DFT results

formula	symmetry	case	functional	remark	result
MoCr₂Se₄Te₂	P3m1	at 3 GPa	HSEsol	not the ground state; doubtful	calculated band gap 0.00 eV
Ti-Ag-Al compound TiAg₂Al	Fm-3m	-	DFT (LDA)	-	energy of formation -0.15 eV per atom
cesium cadmium bismuth bromide CsCdBiBr₆	P312	-	TM	-	volume 40.9 Å³ per atom
Pt-In-Pb compound PtInPb	P4/nmm	-	LAK	-	density of states within about 0.2 eV of the Fermi level 0.334 states/eV per atom
PtAg5	P-62m	-	DFT-PBEsol	-	density of states within about 0.2 eV of the Fermi level 0.319 states/eV per atom
W-Ir-Pt-Ag compound W₄Ir₂PtAg	Pmm2	+1% biaxial strain in the (001) plane, other dimensions held	DFT-PBEsol	-	density of states within about 0.2 eV of the Fermi level 0.542 states/eV per atom; energy relative to the unstrained cell 6.894 meV/atom; mean in-plane stress, positive in tension 7.407 GPa
MnTiF6	Fm-3m	-	WC	without LO-TO splitting	top optical phonon 622 cm⁻¹
C₅H₃BrN₂Te₂	P1	at 4 GPa	r²SCAN+D3(BJ)-ATM	-	hole mass (harmonic mean over directions) 0.414 m_e
Nb2AgCo3	R-3m	-	mBEEF	doubtful: it includes the strain energy of another functional's geometry	energy of formation 0.27 eV per atom
hafnium zinc cadmium silicide Hf₆Zn₄CdSi	Cmmm	-	PET-MAD-S 1.6 (machine-learned potential)	-	lowest optical phonon at the zone centre (negative if imaginary) 72.25 cm⁻¹
Mg-Li compound MgLi₃	Pm-3m	-	DFT-PBEsol	doubtful	mean Fermi velocity 7.441 10⁵ m/s
Sc2CuAlO5	P3m1	-	MS-B86bl	doubtful: the gap is so narrow that the bands may be inverted	mean electron mass 0.60 electron masses
Ag₆TeO₆ (silver orthotellurate)	R-3	-	DFT-PBEsol	-	volume 14.0 Å³ per atom
C₆H₉N₃S₂	P2₁	at 1.5 GPa	GW (G0W0 from r²SCAN)	-	calculated band gap 3.67 eV
Mg-Pt-Cu compound Mg₃Pt₃Cu₂	Immm	-	PET-OMat-S (machine-learned potential)	-	shear modulus (Hill average) 42.02 GPa; Young's modulus (Hill average) 113.2 GPa; Poisson's ratio (Hill average) 0.346; longitudinal speed of sound in a polycrystal 4.066 km/s; transverse speed of sound in a polycrystal 1.971 km/s; elastic Debye temperature 267.0 K
barium niobium boride BaNbB₄	P6/mmm	-	HSE03	-	calculated band gap 0.00 eV
vanadium hafnium tantalum sulfide VHfTaS₆	R-3	R-3 order with 100% unlike pairs	r²SCAN+D3(BJ)	-	density 5.541 g/cm³; mean distance to the nearest neighbour 2.446 Å; lattice constant a 5.995 Å; lattice constant c 34.82 Å
vanadium indium oxide VIn₃O₆	R3	no spin	DFT-PBEsol	-	lattice constant a 5.457 Å; lattice constant c 14.01 Å; density 6.773 g/cm³; mean distance to the nearest neighbour 2.019 Å
zinc cobalt aluminum oxide ZnCoAl₄O₈	F-43m	-	DFT-PBEsol	-	lowest optical phonon at the zone centre (negative if imaginary) 189.4 cm⁻¹
ZrTaGeSn	P3m1	-	OFR2	-	energy of formation -0.27 eV per atom
Zr-Ru-Co-Al compound ZrRuCoAl	F-43m	-	DFT-PBEsol	without LO-TO splitting	top optical phonon 301 cm⁻¹
Rh-Pd-Bi compound RhPdBi	P4/nmm	-	SevenNet-l3i5 (machine-learned potential)	-	lowest optical phonon at the zone centre (negative if imaginary) 62.65 cm⁻¹
alpha-PbO2-type germania	Pbcn	-3% biaxial strain in the (010) plane, other dimensions held	rigid-ion Morse (force field)	-	energy relative to the unstrained cell 39.29 meV/atom; mean in-plane stress, positive in tension -24.02 GPa
Ag-Zn compound Ag₃Zn	Fm-3m	-	DFT-PBEsol	-	volume 16.0 Å³ per atom